Relaxed structures from a DFT study of Si on Al's site at the As core of the 90° Shockley partial in AlAs (F-43m)

They can include metastable forms and reference structures, such as a clean host or a free molecule. Learned potentials proposed many of the starting structures, and made any amorphous part.

The defect in the dipole's cell (Al287As288Si, charge -2, net moment 1 μB), relaxed in r2SCAN:
576
Lattice="19.6482 -19.728 0.0167 22.0094 19.728 -0.0284 0 0 16.0645" pbc="T T T"
Al 22.731 -16.021 0.013
As 15.658 -13.602 0.009
As 22.631 -13.56 0.007
Al 17.986 -12.759 0.01
As 10.987 -10.308 0.016
As 17.969 -10.291 0.008
Al 20.294 -9.46 0.005
As 20.338 -6.997 0.006
Al 22.66 -6.161 0.002
Al 29.531 -6.218 0.008
Al 8.618 -6.132 0.015
As 29.583 -3.78 0.009
As 36.285 -3.799 0.024
As 8.526 -3.673 0.018
As 22.785 -3.701 0.003
Al 3.823 -2.859 0.007
Al 18.214 -2.879 0.001
As 18.575 -0.435 -0.005
As 25.404 -0.406 -0.006
As 38.248 -0.402 -0.001
Si 35.941 0.288 0.023
Al 1.112 0.42 0.006
Al 7.939 0.406 0.037
As 35.488 2.698 0
As 21.187 2.872 -0.004
As 28.158 2.868 0.008
Al 23.517 3.712 -0.002
Al 16.687 3.755 -0.002
As 30.622 6.111 0.026
As 16.755 6.197 0.001
As 23.632 6.173 -0.003
Al 32.975 6.914 -0.005
Al 19.051 7.003 -0.005
Al 25.961 6.994 0.003
As 19.07 9.454 -0.005
As 25.999 9.459 -0.004
Al 14.459 10.234 0.013
Al 21.368 10.287 -0.01
Al 28.328 10.28 0.004
As 14.432 12.675 0.043
As 21.329 12.745 -0.017
As 28.304 12.747 -0.01
Al 16.722 13.492 0.003
Al 23.635 13.571 -0.017
Al 18.871 16.829 -0.011
Al 31.879 -2.984 0.091
As 3.45 -0.412 0.069
Al 30.558 3.623 0.054
As 32.15 -0.584 0.23
Al 13.976 0.615 0.254
Al 11.652 0.609 1.363
As 12.264 -3.585 1.86
As 34.802 -0.471 1.915
As 10.966 2.936 1.922
As 16.984 -16.844 2.025
Al 19.293 -16.016 2.022
As 19.173 -13.559 2.016
As 26.069 -13.516 1.99
Al 14.465 -12.794 2.02
Al 21.484 -12.736 2.014
As 14.472 -10.303 2.012
As 21.452 -10.277 2.012
As 28.347 -10.261 1.993
Al 16.807 -9.463 2.017
Al 30.665 -9.496 2.001
Al 9.832 -9.42 2.026
Al 23.759 -9.443 2.011
As 30.664 -7.063 2.001
As 16.855 -6.991 2.021
As 23.79 -6.988 2.01
As 9.847 -6.921 2.019
Al 19.194 -6.168 2.016
Al 26.102 -6.175 2.004
Al 12.196 -6.073 1.951
As 5.041 -3.666 2.024
As 19.328 -3.705 2.024
As 26.192 -3.718 2.001
Al 21.668 -2.864 2.013
Al 28.501 -2.916 1.998
Al 35.184 -2.896 2.013
Al 14.707 -2.825 1.988
As 28.768 -0.459 1.958
As 21.966 -0.411 2.02
Al 17.544 0.402 2.036
Al 24.298 0.439 1.998
Al 39.374 0.44 2.012
As 4.229 2.875 2.001
As 17.764 2.863 2.006
As 24.661 2.888 2.014
Al 34.19 3.488 2.02
Al 20.065 3.701 2.01
Al 27.026 3.701 2.025
Al 6.492 3.763 1.964
Al 13.232 3.799 1.969
As 34.15 6.016 1.988
As 13.294 6.235 2
As 20.177 6.161 2.004
As 27.124 6.169 2.017
Al 8.719 7.027 1.956
Al 15.604 6.991 2.006
Al 22.486 7.001 2.006
Al 29.478 6.96 2.039
As 15.616 9.432 2.013
As 29.512 9.449 2.014
As 22.524 9.464 2
Al 17.913 10.251 2.006
Al 24.84 10.296 2.003
As 17.883 12.698 2.007
As 24.816 12.76 1.996
Al 20.165 13.552 1.993
Al 27.137 13.598 1.999
As 20.061 16.011 1.984
Al 22.343 16.849 1.982
As 22.033 19.305 1.983
Al 32.949 -6.226 2.074
As 32.92 -3.781 2.147
Al 7.367 -2.791 2.059
As 15.269 -0.428 2.065
Al 4.656 0.429 2.054
As 31.746 2.74 2.075
As 7.036 -0.34 2.179
Al 31.098 0.324 2.228
As 11.794 -0.391 3.677
Al 11.207 -2.765 3.929
Al 27.706 0.411 3.94
Al 35.977 0.408 3.859
As 20.446 -16.85 4.032
Al 22.746 -16.021 4.032
As 15.688 -13.559 4.026
As 22.632 -13.564 4.023
Al 18.01 -12.738 4.026
Al 24.93 -12.735 4.015
As 10.995 -10.3 4.025
As 17.985 -10.276 4.022
As 24.89 -10.283 4.015
Al 20.306 -9.453 4.021
Al 27.195 -9.481 4.005
Al 13.316 -9.418 4.011
As 20.349 -6.993 4.02
As 27.195 -7.044 4.011
As 13.34 -6.924 3.993
Al 29.513 -6.318 4.007
Al 22.666 -6.157 4.017
Al 15.7 -6.132 4.028
Al 8.691 -6.014 4.031
As 29.506 -3.904 3.987
As 36.314 -3.76 4.011
As 15.803 -3.664 4.04
As 22.792 -3.7 4.018
As 8.721 -3.495 4.039
Al 3.808 -2.868 4.025
Al 18.187 -2.859 4.031
Al 25.113 -2.87 4.011
As 3.468 -0.415 4.02
As 25.391 -0.414 4.007
As 38.302 -0.424 4.004
Al 1.149 0.426 4.008
Al 14.09 0.389 4.04
As 28.204 2.844 4.03
As 35.493 2.842 4.013
As 14.319 2.863 3.964
As 21.194 2.876 4.022
As 7.563 3.019 4
Al 16.618 3.682 4.004
Al 23.52 3.72 4.019
Al 37.804 3.709 4
Al 9.864 3.792 3.951
As 16.721 6.14 4.01
As 9.858 6.238 3.959
As 23.64 6.185 4.015
Al 32.994 6.925 3.999
Al 12.157 7.028 4.003
Al 19.025 6.968 4.011
Al 25.97 7.015 4.017
As 19.06 9.423 4.008
As 12.154 9.464 4.009
As 26.02 9.487 4.011
Al 14.468 10.23 4.019
Al 21.358 10.271 4.008
Al 28.354 10.326 4.012
As 14.456 12.666 4.036
As 21.326 12.73 4.001
As 28.364 12.814 4.003
Al 16.734 13.518 4.009
Al 23.629 13.563 4.002
As 23.517 16.02 3.994
Al 18.919 16.845 3.997
As 18.557 -0.415 4.095
Al 20.891 0.422 4.057
Al 30.634 3.587 4.09
As 30.647 6.086 4.053
Al 31.734 -3.03 4.166
Al 8.049 0.62 4.274
As 31.238 -0.613 4.636
Al 10.369 0.606 5.385
As 28.955 -0.594 5.789
As 34.918 -0.472 5.841
As 10.977 2.942 5.938
As 16.974 -16.847 6.042
Al 19.286 -16.02 6.044
As 19.174 -13.559 6.037
As 26.064 -13.517 6.04
Al 14.513 -12.73 6.033
Al 21.485 -12.738 6.035
As 14.495 -10.256 6.02
As 21.452 -10.278 6.031
As 28.343 -10.265 6.016
Al 30.655 -9.485 6.036
Al 9.834 -9.417 6.033
Al 16.829 -9.443 6.03
Al 23.76 -9.447 6.022
As 16.875 -6.98 6.024
As 23.789 -6.993 6.026
As 30.652 -7.049 6.04
As 9.847 -6.92 6.035
Al 19.211 -6.161 6.03
Al 26.103 -6.193 6.023
Al 12.194 -6.07 6.022
As 5.017 -3.695 6.027
As 19.349 -3.703 6.027
As 26.188 -3.742 6.021
As 12.252 -3.58 6.024
Al 28.508 -3.01 5.992
Al 21.69 -2.863 6.032
Al 35.162 -2.936 5.997
Al 7.331 -2.808 6.033
As 22.038 -0.415 6.044
Al 24.362 0.441 6.034
Al 39.406 0.434 6.001
As 4.216 2.879 6.034
As 17.734 2.862 6.021
As 24.673 2.894 6.025
Al 13.264 3.732 5.981
Al 20.049 3.695 6.022
Al 27.034 3.706 6.014
Al 34.293 3.68 6.033
Al 6.488 3.761 6.035
As 13.288 6.186 5.999
As 20.167 6.157 6.022
As 27.129 6.175 6.022
As 34.2 6.151 6.017
Al 8.718 7.018 5.98
Al 15.593 6.972 6.015
Al 22.478 6.997 6.019
Al 29.479 6.98 6.034
As 15.613 9.416 6.021
As 22.517 9.458 6.018
As 29.511 9.463 6.02
Al 17.912 10.239 6.012
Al 24.834 10.287 6.017
As 17.891 12.686 6.002
As 24.805 12.748 6.012
Al 20.172 13.548 6.011
Al 27.125 13.578 6.007
As 20.075 16.006 6.002
Al 22.355 16.856 6.008
As 22.086 19.318 6.009
Al 32.961 -6.287 6.063
As 32.937 -3.855 6.1
Al 14.666 -2.8 6.067
As 6.758 -0.408 6.107
Al 4.484 0.417 6.074
Al 17.367 0.415 6.086
As 31.958 2.817 6.109
As 14.982 -0.351 6.192
Al 32.675 0.427 6.313
As 10.225 -0.407 7.683
Al 35.996 0.385 7.846
Al 10.843 -2.788 7.939
As 15.68 -13.564 8.046
As 22.635 -13.555 8.046
Al 18.004 -12.738 8.047
Al 24.924 -12.69 8.034
As 10.994 -10.274 8.05
As 17.984 -10.272 8.043
As 24.903 -10.24 8.034
Al 13.328 -9.435 8.034
Al 20.308 -9.447 8.041
Al 27.216 -9.437 8.024
As 13.373 -6.96 8.011
As 20.354 -6.984 8.042
As 27.243 -6.985 8.033
Al 15.723 -6.152 8.035
Al 22.677 -6.151 8.039
Al 29.556 -6.191 8.047
Al 8.619 -6.132 8.049
As 36.312 -3.81 7.984
As 15.858 -3.695 8.032
As 22.819 -3.688 8.039
As 29.627 -3.73 8.04
Al 18.22 -2.871 8.04
Al 25.153 -2.852 8.033
As 18.584 -0.428 8.034
As 25.591 -0.407 7.973
As 38.304 -0.437 7.988
Al 20.907 0.422 8.031
Al 27.997 0.419 7.954
As 35.474 2.819 8.034
As 7.628 2.883 8.015
As 21.188 2.877 8.03
As 28.245 2.87 7.994
As 14.398 3.015 8.015
Al 23.518 3.717 8.026
Al 37.793 3.696 8.029
Al 9.882 3.774 7.954
Al 16.682 3.759 8.03
As 30.65 6.123 8.035
As 9.852 6.219 7.984
As 16.751 6.2 8.03
As 23.631 6.178 8.029
Al 12.158 6.996 8.01
Al 19.047 7.006 8.03
Al 25.963 6.996 8.028
Al 32.992 6.96 8.028
As 12.153 9.436 8.021
As 19.067 9.456 8.029
As 25.999 9.461 8.027
Al 14.466 10.206 8.031
Al 21.367 10.287 8.027
Al 28.329 10.285 8.029
As 14.451 12.64 8.047
As 21.331 12.743 8.026
As 28.303 12.751 8.021
Al 16.736 13.478 8.004
Al 23.636 13.572 8.023
As 23.528 16.029 8.022
Al 18.908 16.827 8.003
As 20.434 -16.851 8.06
Al 22.732 -16.019 8.056
As 8.526 -3.673 8.053
Al 3.826 -2.86 8.052
As 3.463 -0.412 8.126
Al 1.13 0.422 8.087
Al 7.935 0.406 8.076
Al 30.647 3.635 8.07
Al 31.963 -3.023 8.167
Al 13.971 0.616 8.288
As 32.549 -0.622 8.561
Al 11.649 0.608 9.397
As 34.821 -0.646 9.712
As 12.264 -3.583 9.894
As 26.067 -13.515 10.026
As 14.477 -10.291 10.048
As 21.457 -10.274 10.047
As 28.338 -10.261 10.031
Al 30.65 -9.494 10.043
Al 23.767 -9.434 10.046
As 23.81 -6.977 10.045
Al 26.125 -6.153 10.042
Al 12.197 -6.07 9.988
As 26.246 -3.694 10.042
Al 35.173 -3.072 10.001
Al 21.692 -2.857 10.043
Al 14.706 -2.822 10.021
As 22.043 -0.406 10.031
As 28.927 -0.433 10.029
Al 24.41 0.427 9.994
As 4.232 2.875 10.04
As 10.965 2.934 9.955
As 17.762 2.869 10.038
As 24.684 2.884 10.02
Al 34.16 3.552 10.04
Al 20.064 3.708 10.041
Al 27.049 3.687 10.019
Al 6.492 3.765 10
Al 13.231 3.797 10.003
As 34.147 6.062 10.029
As 13.294 6.233 10.033
As 20.175 6.167 10.038
As 27.135 6.161 10.027
Al 8.715 7.027 9.992
Al 15.604 6.988 10.039
Al 22.485 7.003 10.039
Al 29.481 6.976 10.045
As 15.615 9.427 10.046
As 22.522 9.466 10.037
As 29.513 9.46 10.035
Al 17.908 10.256 10.038
Al 24.84 10.294 10.036
As 17.871 12.706 10.036
As 24.815 12.759 10.034
Al 20.156 13.553 10.031
Al 27.137 13.595 10.035
As 20.043 16.008 10.026
Al 22.325 16.854 10.024
As 21.979 19.306 10.038
As 16.959 -16.86 10.065
Al 19.271 -16.024 10.066
As 19.167 -13.563 10.056
Al 14.467 -12.779 10.054
Al 21.48 -12.735 10.052
Al 16.812 -9.456 10.052
Al 9.835 -9.417 10.067
As 30.642 -7.06 10.053
As 16.863 -6.984 10.056
As 9.849 -6.918 10.056
Al 32.958 -6.342 10.093
Al 19.203 -6.161 10.05
As 5.041 -3.668 10.066
As 19.346 -3.698 10.055
Al 28.567 -2.883 10.062
Al 7.366 -2.793 10.097
As 15.268 -0.425 10.097
Al 4.657 0.428 10.107
Al 17.541 0.407 10.067
Al 39.284 0.407 10.054
As 31.736 2.804 10.114
As 32.938 -3.939 10.167
As 7.036 -0.342 10.22
Al 31.246 0.369 10.35
As 11.795 -0.391 11.71
Al 24.934 -12.72 12.049
Al 27.209 -9.443 12.042
As 13.341 -6.929 12.028
Al 22.672 -6.154 12.05
As 22.814 -3.695 12.047
Al 25.141 -2.856 12.049
Al 11.207 -2.765 11.963
As 25.462 -0.404 12.032
As 38.018 -0.434 11.972
Al 35.482 0.272 12.026
Al 27.802 0.426 12.035
As 35.378 2.753 12.031
As 14.321 2.864 11.997
As 21.203 2.875 12.042
As 7.566 3.017 12.033
Al 37.722 3.636 12.028
Al 16.619 3.687 12.038
Al 23.534 3.711 12.035
Al 9.865 3.791 11.984
As 16.721 6.146 12.047
As 9.858 6.236 11.991
As 23.647 6.177 12.039
Al 12.155 7.024 12.036
Al 19.023 6.976 12.045
Al 25.978 7.004 12.038
As 19.053 9.433 12.045
As 12.151 9.457 12.04
As 26.023 9.478 12.038
Al 21.353 10.276 12.044
Al 28.356 10.32 12.043
As 21.315 12.736 12.042
As 28.366 12.808 12.036
Al 16.715 13.509 12.048
Al 23.62 13.563 12.037
As 23.502 16.021 12.032
Al 18.863 16.866 12.017
As 20.446 -16.852 12.063
Al 22.745 -16.017 12.065
As 15.646 -13.615 12.058
As 22.635 -13.557 12.058
Al 17.976 -12.767 12.059
As 10.995 -10.309 12.07
As 17.972 -10.298 12.055
As 24.904 -10.264 12.05
Al 20.297 -9.462 12.054
Al 13.313 -9.425 12.051
As 20.352 -6.999 12.052
As 27.232 -6.994 12.051
Al 29.544 -6.204 12.062
Al 15.699 -6.135 12.061
Al 8.692 -6.016 12.067
As 29.611 -3.76 12.069
As 36.275 -3.773 12.071
As 15.806 -3.665 12.07
As 8.723 -3.497 12.074
Al 3.796 -2.869 12.062
Al 18.19 -2.858 12.056
Al 31.899 -2.921 12.147
As 3.439 -0.418 12.061
As 18.572 -0.414 12.112
Al 1.108 0.417 12.052
Al 14.09 0.39 12.072
Al 20.913 0.419 12.057
As 28.175 2.875 12.051
Al 30.566 3.663 12.111
As 30.625 6.139 12.071
Al 32.987 6.913 12.056
Al 14.469 10.207 12.062
As 14.451 12.631 12.087
As 32.377 -0.55 12.243
Al 8.056 0.619 12.309
Al 10.374 0.607 13.418
As 16.95 -16.868 14.05
As 28.342 -10.264 14.046
Al 24.34 0.436 14.036
Al 39.237 0.401 13.956
As 10.981 2.943 13.971
Al 13.267 3.732 14.013
Al 20.057 3.691 14.047
As 13.29 6.184 14.03
As 20.171 6.155 14.05
Al 8.717 7.02 14.009
Al 22.484 6.99 14.047
As 22.519 9.453 14.047
Al 24.837 10.28 14.046
As 24.805 12.741 14.04
Al 20.151 13.565 14.046
Al 27.125 13.572 14.039
As 20.032 16.029 14.032
Al 22.32 16.861 14.036
As 21.97 19.316 14.026
Al 19.268 -16.034 14.062
As 19.159 -13.573 14.066
As 26.065 -13.516 14.07
Al 14.454 -12.804 14.065
Al 21.474 -12.742 14.064
As 14.47 -10.313 14.052
As 21.45 -10.28 14.062
Al 16.805 -9.475 14.06
Al 30.651 -9.48 14.062
Al 9.833 -9.424 14.072
Al 23.759 -9.438 14.054
As 16.863 -7.005 14.054
As 23.799 -6.981 14.058
As 30.648 -7.047 14.069
As 9.847 -6.925 14.07
Al 32.953 -6.277 14.102
Al 19.199 -6.175 14.057
Al 26.113 -6.156 14.056
Al 12.193 -6.074 14.055
As 32.934 -3.865 14.14
As 5.017 -3.7 14.056
As 19.34 -3.714 14.052
As 26.225 -3.7 14.061
As 12.254 -3.583 14.056
Al 21.681 -2.87 14.051
Al 28.542 -2.877 14.066
Al 35.161 -2.928 14.104
Al 7.33 -2.81 14.063
Al 14.667 -2.801 14.097
As 6.759 -0.41 14.136
As 22.021 -0.421 14.055
As 28.866 -0.432 14.053
Al 4.486 0.417 14.096
Al 17.374 0.413 14.106
As 31.714 2.763 14.118
As 4.221 2.879 14.06
As 17.74 2.861 14.05
As 24.661 2.889 14.053
Al 34.14 3.47 14.06
Al 27.015 3.712 14.057
Al 6.491 3.763 14.065
As 34.146 6.005 14.066
As 27.121 6.178 14.056
Al 15.594 6.976 14.057
Al 29.468 6.983 14.078
As 15.611 9.42 14.073
As 29.508 9.465 14.059
Al 17.907 10.25 14.053
As 17.871 12.699 14.053
As 34.769 -0.512 14.234
As 14.988 -0.353 14.22
Al 31.257 0.295 14.19
As 10.229 -0.407 15.714
As 13.367 -6.976 16.04
Al 10.844 -2.789 15.969
Al 27.735 0.426 16.017
As 7.63 2.883 16.044
As 14.402 3.015 16.048
Al 37.792 3.657 16.047
Al 9.884 3.776 15.984
As 9.855 6.22 16.013
Al 12.161 6.997 16.038
As 12.156 9.436 16.042
As 23.524 16.029 16.036
As 20.433 -16.852 16.074
Al 24.92 -12.695 16.064
As 24.895 -10.248 16.064
Al 13.317 -9.457 16.061
Al 27.206 -9.449 16.054
As 27.222 -7.003 16.063
Al 15.716 -6.163 16.064
As 15.852 -3.704 16.061
Al 25.107 -2.86 16.057
Al 20.894 0.419 16.051
